{"compound": "KHg₂NbMo₂Te₂Se₄", "space_group": "Cm", "method": "r2SCAN+rVV10", "net spin moment [μB per atom]": 0.00}
{"compound": "Tl₄HgNb₂O₈", "space_group": "C2/m", "method": "HSE", "net spin moment [μB per atom]": 0.00}
{"compound": "Hf₂TiPt₃Zn₃", "space_group": "Cmcm", "method": "r²SCAN", "net spin moment [μB per atom]": 0.00}
{"compound": "Cs₂AuPO₄", "space_group": "Cc", "method": "r²SCAN", "net spin moment [μB per atom]": 0.00}
{"compound": "Mn₅Pt₇", "space_group": "Pmmm", "method": "r²SCAN", "remark": "the magnetic order is undecided", "net spin moment [μB per atom]": 0.00}
{"compound": "Cs₂GeSbS₄I", "space_group": "P2₁", "method": "r2SCAN+rVV10", "net spin moment [μB per atom]": 0.00}
{"compound": "BaGe₂TeSe₄", "space_group": "I4₁22", "method": "r2SCAN+rVV10", "net spin moment [μB per atom]": 0.00}
{"compound": "Y₂Bi₄O₈Te", "space_group": "P4/mmm", "method": "r²SCAN", "net spin moment [μB per atom]": 0.00}
{"compound": "K₂WO₃(TeO₃)", "space_group": "P2₁3", "method": "HSE", "net spin moment [μB per atom]": 0.00}
{"compound": "CuTa2O6", "space_group": "Pbcn", "method": "r2SCAN+U", "net spin moment [μB per atom]": 0.00}
{"compound": "ZnGa2ZrN4", "space_group": "P3m1", "method": "r²SCAN", "net spin moment [μB per atom]": 0.00}
{"compound": "Y2HfC2", "space_group": "P-3m1", "method": "r2SCAN+D4", "remark": "the magnetic order is undecided", "net spin moment [μB per atom]": 0.08}